DFT results

Fe2RuGa (F-43m, cubic)
functional: r2SCAN meta-GGA
NN Fe–Fe separation: 2.55 Å
minimum Fe–Ru interatomic distance: 2.55 Å
minimum Ru–Ga interatomic distance: 2.55 Å

MgPd6Au8 (R-3, rhombohedral)
functional: r2SCAN meta-GGA
NN Pd–Pd separation: 2.67 Å
minimum Mg–Pd interatomic distance: 2.73 Å
NN Au–Au separation: 2.74 Å

YAgSn3 (Pbcm, orthorhombic)
functional: r2SCAN meta-GGA
minimum Ag–Sn interatomic distance: 2.90 Å
NN Sn–Sn separation: 3.07 Å
minimum Y–Sn interatomic distance: 3.15 Å

TlThCl5 (Immm, orthorhombic)
functional: r²SCAN+rVV10
minimum Th–Cl interatomic distance: 2.63 Å
minimum Tl–Cl interatomic distance: 3.11 Å

SrIr3Si2 (P6/mmm, hexagonal)
functional: r2SCAN meta-GGA
minimum Ir–Si interatomic distance: 2.44 Å
minimum Sr–Si interatomic distance: 3.28 Å

La2CuZn3Ga4 (P-4m2, tetragonal)
functional: r2SCAN meta-GGA
minimum Zn–Ga interatomic distance: 2.49 Å
minimum Cu–Ga interatomic distance: 2.51 Å
minimum La–Zn interatomic distance: 3.28 Å

Y4SiSeS2 (P2/m, monoclinic)
functional: r2SCAN meta-GGA
minimum Y–S interatomic distance: 2.78 Å
minimum Y–Si interatomic distance: 2.79 Å
minimum Y–Se interatomic distance: 2.88 Å

Fe2TeSe (P4mm, tetragonal)
functional: r²SCAN+rVV10
minimum Fe–Se interatomic distance: 2.43 Å
minimum Fe–Te interatomic distance: 2.65 Å

La5ScIn6 (Immm)
functional: r2SCAN meta-GGA
minimum Sc–In interatomic distance: 3.12 Å
minimum La–In interatomic distance: 3.30 Å

K2NaBiSb2 (Ibam, orthorhombic)
functional: r²SCAN+rVV10
minimum Bi–Sb interatomic distance: 3.11 Å
minimum Na–Sb interatomic distance: 3.20 Å
minimum K–Sb interatomic distance: 3.57 Å

Pt5Sb2 (Cmcm, orthorhombic)
functional: r2SCAN meta-GGA
minimum Pt–Sb interatomic distance: 2.63 Å

Y6N3SeS2 (C2/m, monoclinic)
functional: r2SCAN meta-GGA
minimum Y–N interatomic distance: 2.44 Å
minimum Y–S interatomic distance: 2.78 Å
minimum Y–Se interatomic distance: 2.83 Å

RuAl6Ge2 (P-62m, hexagonal)
functional: r2SCAN meta-GGA
minimum Ru–Al interatomic distance: 2.52 Å
minimum Al–Ge interatomic distance: 2.58 Å

NiRe2O8 (nickel(II) perrhenate) (C2/m, monoclinic)
functional: r²SCAN+U+rVV10
minimum Re–O interatomic distance: 1.71 Å
minimum Ni–O interatomic distance: 2.01 Å

MoIrPt2 (Pmm2, orthorhombic)
functional: r2SCAN meta-GGA
minimum Ir–Pt interatomic distance: 2.70 Å
minimum Mo–Pt interatomic distance: 2.71 Å

C4H5FO2 (P21/c, monoclinic)
functional: r²SCAN+rVV10
minimum H–O interatomic distance: 0.99 Å
minimum C–H interatomic distance: 1.08 Å
minimum C–O interatomic distance: 1.21 Å
minimum C–F interatomic distance: 1.37 Å

Ta3Sb(PO4)6 (R3, rhombohedral)
functional: r2SCAN meta-GGA
minimum P–O interatomic distance: 1.49 Å
minimum Ta–O interatomic distance: 1.94 Å
minimum Sb–O interatomic distance: 2.20 Å

SrCuZnF6 (C2)
functional: r2SCAN meta-GGA
minimum Cu–F interatomic distance: 1.87 Å
minimum Zn–F interatomic distance: 1.96 Å
minimum Sr–F interatomic distance: 2.43 Å

Rb2LiAmBr6 (Fm-3m)
functional: r²SCAN+rVV10
minimum Li–Br interatomic distance: 2.66 Å
minimum Am–Br interatomic distance: 2.82 Å
minimum Rb–Br interatomic distance: 3.88 Å

K3PaGe2Te6 (C2/m, monoclinic)
functional: r²SCAN+rVV10
minimum Pa–Te interatomic distance: 3.01 Å
minimum Ge–Te interatomic distance: 3.02 Å
minimum K–Te interatomic distance: 3.49 Å

TiNi2Al5 (I4/mmm, tetragonal)
functional: r2SCAN meta-GGA
minimum Ni–Al interatomic distance: 2.40 Å
minimum Ti–Al interatomic distance: 2.77 Å

VSBr (P21/m)
functional: r²SCAN+rVV10
minimum V–S interatomic distance: 2.28 Å
minimum V–Br interatomic distance: 2.64 Å

Sc2Rh5AuB2 (P4/mbm, tetragonal)
functional: r2SCAN meta-GGA
minimum Rh–B interatomic distance: 2.16 Å
minimum Sc–B interatomic distance: 2.65 Å
minimum Rh–Au interatomic distance: 2.71 Å

RbTlMgCl4 (P21/m)
functional: r²SCAN+rVV10
minimum Mg–Cl interatomic distance: 2.30 Å
minimum Tl–Cl interatomic distance: 3.17 Å
minimum Rb–Cl interatomic distance: 3.23 Å